Computed values

monoclinic C$_{6}$H$_{6}$ClN$_{5}$ (P2$_{1}$)
functional: r²SCAN+rVV10
electron density-of-states effective mass: 6.2 mₑ
N$_{c}$ at 300 K: 3.9e+20 cm⁻³
energy difference between the first and second conduction bands: 0.00 eV
hole effective mass m$_{p}$*: 27 mₑ
hole density-of-states effective mass: 19 mₑ
effective valence band density of states (300 K): 2.1e+21 cm⁻³

CaSn2S5 (P-1)
functional: r²SCAN+SOC
spin-splitting energy ΔE (VB): 0.00 meV
k-linear spin-splitting coefficient of the valence band: 0.00 eV Å
conduction-band spin splitting: 0.00 meV
conduction band spin splitting parameter α$_{c}$: 0.00 eV Å

CsTiSe3 (P-1)
functional: r²SCAN+rVV10
per-atom electron population of the occupied Cs(5p) states: 6.0
barycentre of the filled part of the Cs 5p band referenced to the valence band edge E$_{v}$: -7.99 eV
per-atom electron population of the occupied Ti(3d) states: 2.7
barycentre of the filled part of the Ti 3d band referenced to the valence band edge E$_{v}$: -2.10 eV
per-atom electron population of the occupied Se(4p) states: 4.6
barycentre of the filled part of the Se 4p band referenced to the valence band edge E$_{v}$: -2.02 eV

tetragonal CrNi$_{4}$Cu (P4/mmm)
functional: r²SCAN+SOC
magnetocrystalline anisotropy constant: 0.20 MJ/m³
magnetocrystalline anisotropy energy: 0.081 meV per magnetic atom
magnetocrystalline anisotropy field μ₀H_A: 1.9 T
κ (magnetic hardness): 1.87
upper limit of the energy product: 14 kJ/m³
spin magnetisation: 0.27 T